Calculated properties

1. bixbyite In2O3, complex of a substitutional germanium impurity at the indium site and a substitutional zinc impurity at the indium site (Ge_{In}–Zn_{In}), charge state +1, total spin 1/2, In sites with CN = 6 (avg. In–O 2.18 Å) and CN = 6 (avg. 2.19 Å), point group ≈ C1: PBEsol on HSE06 geometries (remark: a lower, rearranged state exists) combined contribution of all germanium atoms to the net spin magnetisation 0.00 electrons, combined contribution of all indium atoms to the net spin magnetisation -0.01 electrons, combined contribution of all oxygen atoms to the net spin magnetisation 0.97 electrons, combined contribution of all zinc atoms to the net spin magnetisation 0.05 electrons
2. gaseous SbH2(OSiMe3)⁻, doublet, anion of: dihydrido(trimethylsiloxo)antimony: ωB97X-D3(BJ) shortest Sb–H bond length (central atom to ligand) 1.712 Å, center-to-ligand d_max(Sb–H) 1.797 Å, interatomic distance d(Sb-O) 2.329 Å, hydrogen–antimony–hydrogen angle 86 degrees, minimum bond angle θ(H–Sb–O) 83 degrees, largest H–Sb–O bond angle 140 degrees
3. interstitial O in amorphous InGaZnO4 of low density (4.75 g/cm³), at a site where it rests at charge 0 as a peroxide ion, with O bonded to Ga at 1.91 Å, Zn at 2.03 Å, and O bonded to Ga at 1.89 Å, Zn at 2.20 Å, Fermi level at the conduction band minimum, against ½O2: DD-PBE0 (remark: a learned potential made the glass; not checked against measurements, and a related check on crystals missed; one site in one model; a lower form exists) charged-state formation energy (q = 0) 0.99 eV
4. amorphous Y2O3, reaction Y-O + HCl → Y-Cl + H-O of one molecule with one Y-O bond, at one 2.27 Å bond picked for a low product, with the attacked Y bonded to 7 O, and the leaving O to 4 Y at angles of 93°, 123° and 133° to the bond: PBE0-D3(BJ) on r²SCAN+rVV10 geometries (remark: the same calculation in r2SCAN+rVV10 missed its lab check on reaction energies; a learned potential made the glass; other bonds change too; the search is unsure in glasses with a metal; the molecule falls apart with no barrier; the attacked bond doesn't fully break; includes a lasting rearrangement of the glass; includes a settling of the glass itself) E(product) − E(empty glass) − E(free molecule) -2.43 eV
5. gaseous AlMe2(NMe2), name: (dimethylamido)dimethylaluminium: G0W0@ωB97X-D3(BJ)//ωB97X-D3(BJ) (remark: not checked against measurements) negative of the energy of occupied level 2 relative to vacuum, counted from the highest, degenerate levels grouped 10.1 eV, negative of the energy of occupied level 3 relative to vacuum, counted from the highest, degenerate levels grouped 11.1 eV, negative of the energy of occupied level 4 relative to vacuum, counted from the highest, degenerate levels grouped 12.9 eV, negative of the energy of occupied level 5 relative to vacuum, counted from the highest, degenerate levels grouped 12.9 eV, negative of the energy of occupied level 6 relative to vacuum, counted from the highest, degenerate levels grouped 13.6 eV, negative of the energy of occupied level 7 relative to vacuum, counted from the highest, degenerate levels grouped 13.8 eV
6. the gas-phase protolysis Rh(OH)2F4 + H2O → Rh(OH)3F3 + HF: r²SCAN-D4//ωB97X-D3(BJ) (remark: the same calculation in ωB97M-V missed its lab check on transition metals' reaction enthalpies) enthalpy of reaction at 298 K 28.5 kJ mol⁻¹
7. aqueous Si-Si cleavage reaction between HF and the SiH2(SiH3)-SiH3 cluster model of silicon, 4 more waters included explicitly, 1 mol dm⁻³ etchant, proceeds directly with no adduct: ωB97M-V/SMD//B3LYP-D4 (remark: this method missed its lab check) Gibbs energy change ΔG for forming the prereaction complex from the separated reactants at 25 °C 30.6 kJ mol⁻¹, transition-state free energy relative to infinitely separated reactants at 25 °C (Si–F bond forms as Si–Si bond breaks, with 3 H transfers) 107.2 kJ mol⁻¹, G(product complex) − G(separated reactants) at 25 °C -47.4 kJ mol⁻¹
8. a-SiO2 with a low mass density, reaction Si-O + NH3 → Si-NH2 + H-O of one molecule with one Si-O bond, at a typical Si–O–Si linkage of 127°, breaking bond 1.63 Å, target Si bonded to 4 O, leaving O to 2 Si: r²SCAN+rVV10 (remark: this method missed its lab check on reaction energies; the glass is a bond-switching model) E(product) − E(empty glass) − E(free molecule) 0.78 eV
9. intermediate of the gas-phase silylation Ta((CH3)3CN)(N(CH3)2)3 + SiHCl3 → Ta((CH3)3CN)(N(CH3)2)2(SiCl3) + HN(CH3)2, spin singlet, having only the reactant's Ta-N and the product's H-N among the reacting bonds: ωB97X-D3(BJ) Ta-N bond length (bond that breaks during the reaction) 2.40 Å, Mayer bond order for the tantalum–nitrogen bond that undergoes cleavage in the reaction 0.34, H-Si bond length (bond that breaks during the reaction) 3.18 Å, Mayer bond order for the hydrogen–silicon bond that undergoes cleavage in the reaction 0.00, Ta-Si bond distance (bond that forms during the reaction) 3.80 Å, Mayer bond order of the Ta–Si bond formed in the reaction 0.00
10. Si(100)-(2×1):H with one H bonded to each Si of every dimer, band of the bend of CH bonded to two C and Ru (mixed with the C-C stretch of CH bonded to two C and Ru; the highest in wavenumber of 6 such; 2 modes per cell) at the reacting site after the step Si-H* + RuCp2 → Si-Ru(C5H5)* + CpH, A_cell = 1.2 nm²: r²SCAN+rVV10 (remark: the product may have lower forms) lowest harmonic frequency in the band 1429 cm^-1, highest harmonic frequency in the band 1436 cm^-1
11. Ge-Ge bond oxidation by HO2⁻ in water (Ge cluster model Ge(GeH3)(OH)F-GeH3), explicit solvation by 3 extra waters, 1 molar etchant, oxidation in more than one elementary step: ωB97M-V/SMD//B3LYP-D4 (remark: this method missed its lab check; probably too high, as this functional overestimates saddles with a long O-O bond) electronic energy of the second transition state relative to the separated reactants (Ge-O forms, Ge-Ge breaks and O-O breaks) 3.8 kJ/mol
12. amorphous In-Zn oxide (In:Zn = 1:2), Zn atom (bonded to 4 O; 1.72 Å from the defect) at an O vacancy (charge +2; the missing O was bonded to 2 In and 2 Zn; nearest metals Zn at 1.7 Å, In at 2.2 Å, In at 2.3 Å, Zn at 2.9 Å and Zn at 3.2 Å): HSE06 on r²SCAN geometries (remark: such values missed their lab check; a learned potential made the glass) zinc-67 quadrupolar coupling C_Q -14.1 MHz
13. amorphous In-Ga oxide (In:Ga = 1:2), O atom (bonded to 3 Ga; 3.72 Å from the defect) at an O vacancy holding one H (charge +1; as H on metal; the missing O was bonded to 1 In and 2 Ga; nearest metals Ga at 1.9 Å, In at 2.2 Å, Ga at 2.3 Å, Ga at 3.1 Å and Ga at 3.7 Å): LAK on r²SCAN geometries (remark: such values missed their lab check; a learned potential made the glass) ¹⁷O quadrupole coupling C_Q (eQV_zz/h) 6.28 MHz
14. a-WO3, reaction W-O + HBr → W-Br + H-O of one molecule with one W-O bond, on average for 2 bonds taken as representative: rev-vdW-DF2 on r²SCAN+rVV10 geometries (remark: barely checked against measurements; a learned potential made the glass; its cells are open ones, with large voids; probably about 0.2 eV too low, to judge by coupled cluster on molecules; the search is unsure in glasses with a metal; many such bonds gave no path; at some sites the attacked bond doesn't fully break) energy of the transition state with respect to the separated reactants (free molecule and glass) 0.43 eV
15. cubic InP (F-43m), In-site Sn in the core of the 30° In-core Shockley partial, Burgers vector 1/6⟨112⟩, line along ⟨110⟩, glide plane (111), core structure: glide set, with its core atoms paired along the line, one defect per 16.7 Å of line: HSE06 on r²SCAN geometries (remark: the same calculation in r2SCAN missed its lab check in Si; includes the potential of a charged line, which depends on the cell) defect–dislocation binding energy at EF = EV + 0.83 eV, positive for attraction 0.75 eV, defect–dislocation binding energy at EF = EV + 1.33 eV, positive for attraction 0.75 eV
16. individual Al ad-atom on Al(111) whose topmost layer has one in four atoms replaced by Mg: r²SCAN+rVV10 in VASP (remark: not checked against measurements; the added element's arrangement is assumed) hopping barrier along the easiest diffusion direction 0.742 eV